{"compound": "substitutional Rh at the Si site 3.0 Å below the Co/Si-terminated CoSi(100) surface", "method": "rev-vdW-DF2", "remark": "this method missed its lab check on pure metals; the clean slab may be magnetic", "energy to replace one silicon atom with rhodium using the elemental solids as reservoirs [eV]": 2.09}
{"compound": "tetragonal dihafnium silicide", "space_group": "I4/mcm, No. 140", "system": "C on Si's site near Si on Hf's site", "method": "PBEsol", "remark": "not checked against measurements", "defect formation energy relative to the lowest-energy C site at the Hf-rich limit where a native defect becomes spontaneous [eV]": 5.71, "defect formation energy relative to the lowest-energy C site at the Si-rich limit where a native defect becomes spontaneous [eV]": 1.77, "formation energy relative to the most stable C site, at the midpoint of the chemical potential range [eV]": 2.78}
{"compound": "zinc monoxide", "system": "point defect B(O), net charge +3, off-centre B in the optimised geometry, akin to an interstitial with an adjacent vacancy", "method": "PBEsol", "remark": "from a small supercell, whose images affect the defect strongly; the force constants are rough", "B–O bond-stretching force constant (closest O atom among the neighbours of B and of its original site) [eV/Å²]": 22.3, "longitudinal force constant between B and each of the 2nd to 3rd nearest O atoms neighboring it or its starting site [eV/Å²]": 18.8, "B–Zn bond-stretching force constant (closest Zn atom among the neighbours of B and of its original site) [eV/Å²]": 5.0, "k_stretch(B–Zn) for the 2nd nearest Zn neighbouring B or its starting site [eV/Å²]": 1.9, "B–Zn stretching force constant for the 3rd to 4th nearest Zn among the neighbors of B and of its initial site [eV/Å²]": 1.8, "k_stretch(B–Zn) for the 5th closest Zn to B among those adjacent to it or to its initial site [eV/Å²]": 0.6}
{"compound": "Co2Si", "space_group": "Pnma", "system": "randomly placed Co atoms on Si sites, 12.0 per 100 lattice sites, or 36% of the Si sites, begun with parallel moments", "method": "PBEsol", "remark": "any ferromagnetism of this host is weak, and may not be real", "density of states at the Fermi level [states/(eV atom)]": 0.89}